DFT results

1. Pb3SnSeS3 [Cm]: HISS energy of mixing from Pb3SnS4 and Pb3SnSe4 in the C2/m structure 3.875 meV/atom